DFT results

formula & case & functional & remark & result \\
\hline
Ru(0001) with 0.25 ML of O in hcp hollows, (2×2) & band of the bend of CH bonded to two C and Pt (mixed with the rock of CH3 bonded to Pt; the 5th highest in wavenumber of 5 such; 3 modes per cell) at the reacting site after the step Pt(MeCp)Me3 → C9H15Pt* + H* (Pt(MeCp)Me3 dissociates at a C-H bond of the ring's methyl), simulation cell of 1.0 nm² & rev-vdW-DF2 & not checked against measurements; the product may have lower forms & surface-normal component of the infrared intensity per cell 13 km/mol \\
Si(110) slab with H atoms on the remaining surface sites & band of the Si-H stretch of SiH bonded to three Si (2 modes per cell) at the reacting site before the step Br* + H* → HBr(g) (at two bonded surface atoms (Ge-Br and Ge-H)), simulation cell of 1.3 nm² & r²SCAN+rVV10 & not checked against measurements & surface-normal component of the infrared intensity per cell 11 km/mol \\
alpha-cristobalite SiO$_{2}$ (101) surface carrying 4.9 × 10¹⁴ single silanols/cm² & band of the torsion of OH bonded to Hf (one mode per cell) at the reacting site before the step Hf-O-H* + Hf(NMe2)4 → Hf-O-Hf(NMe2)3* + HNMe2 (earlier: HfCl4 binds at O-H and loses Cl as HCl, then H2O replaces the grafted group's Cl with OH, releasing HCl (three times)), simulation cell of 1.6 nm² & DFT-PBEsol & not checked against measurements; less sure, as it couples to atoms that were held & surface-normal component of the infrared intensity per cell 12 km/mol \\
NH$_{2}$/H-terminated AlN(10-10) (one NH$_{2}$ on each surface Al, one H on each surface N) & band of the bend of NH bonded to Al and Si (one mode per cell) at the reacting site after the step N-H* + SiMe3(NMe2) → N-SiMe3* + HNMe2, simulation cell of 0.9 nm² & DFT-PBEsol & not checked against measurements; the product may have lower forms & surface-normal component of the infrared intensity per cell 37 km/mol \\
β-Si$_{3}$N$_{4}$(0001) with 6.0 NH$_{2}$/nm² and 6.0 NH/nm² & band of the scissor of NH2 bonded to Si (one mode per cell) at the reacting site before the step N-HfCl3* + N2H4 → N-HfCl2(NHNH2)* + HCl (earlier: HfCl4 binds at N-H and loses Cl as HCl), simulation cell of 1.5 nm² & rev-vdW-DF2 & not checked against measurements & surface-normal component of the infrared intensity per cell 20 km/mol \\
bare Mo(110) & band of the antisymmetric C-H stretch of CH3 bonded to In and Mo (one mode per cell) at the reacting site after the step InMe3 → InMe2* + Me*, 1.1 nm² cell & r²SCAN+rVV10 & not checked against measurements; the product may have lower forms & surface-normal component of the infrared intensity per cell 0.2 km/mol \\
amorphous InGaZnO$_{4}$ with a surface OH density of 6.9 nm⁻² & band of the antisymmetric deformation of SiH3 bonded to O (the lower in wavenumber of 2 such; one mode per cell) at the reacting site after the step O-H* + SiH3(NiPr2) → O-SiH3* + HNiPr2, simulation cell of 1.2 nm² & DFT-PBEsol & not checked against measurements; one small patch, and a learned potential made the glass; the product may have lower forms; rough, from few k-points & in-plane infrared intensity I$_{x}$ + I$_{y}$ per cell 200 km/mol \\
bare InP(110) & band of the rock of CH3 bonded to Si (mixed with the antisymmetric Si-C stretch of CH3 bonded to Si; the 3rd highest in wavenumber of 4 such; 2 modes per cell) at the reacting site after the step SiMe3(NMe2) → SiMe3* + NMe2*, 1.5 nm² cell & DFT-PBEsol & not checked against measurements; the product may have lower forms; rough, from few k-points & in-plane infrared intensity I$_{x}$ + I$_{y}$ per cell 34 km/mol \\
bare Ge(001) slab with the (2×1) reconstruction & band of the antisymmetric P-H stretch of PH2 bonded to Ge (one mode per cell) at the reacting site after the step PH3(g) → PH2* + H* (at the two atoms of one dimer (bare Ge and bare Ge)), simulation cell of 2.6 nm² & r²SCAN+rVV10 & not checked against measurements; the product may have lower forms & surface-normal component of the infrared intensity per cell 2.6 km/mol \\
NH$_{2}$/H-terminated GaN(10-10) (one NH$_{2}$ on each surface Ga, one H on each surface N) & band of the rock of NH2 bonded to Ga (mixed with the wag of NH2 bonded to Ga and Hf; twist of NH2 bonded to Ga and Hf; the higher in wavenumber of 2 such; one mode per cell) at the reacting site after the step N-H* + HfCl4 → N-HfCl3* + HCl, simulation cell of 1.0 nm² & DFT-PBEsol & not checked against measurements; the product may have lower forms & surface-normal component of the infrared intensity per cell 0.0 km/mol \\
hydroxylated m-HfO$_{2}$(-111) with 2.3 terminal and 2.3 bridging OH groups per nm² & band of the O-H stretch of OH bonded to Hf (one mode per cell) at the reacting site before the step O-H* + Si2Cl6 → O-Si(SiCl3)Cl2* + HCl (SiCl3 = trichlorosilyl), simulation cell of 1.3 nm² & DFT-PBEsol & not checked against measurements & surface-normal component of the infrared intensity per cell 10 km/mol \\
otherwise H-terminated Si$_{0.75}$Ge$_{0.25}$(001)-(2×1) & band of the antisymmetric Si-H stretch of SiH3 bonded to Si (4 modes per cell) at the reacting site after the step Si2H6(g) → SiH3* + SiH3* (at the two atoms of one dimer (bare Si and bare Si)), simulation cell of 2.4 nm² & DFT-PBEsol & not checked against measurements; the product may have lower forms; rough, from few k-points & in-plane infrared intensity I$_{x}$ + I$_{y}$ per cell 340 km/mol \\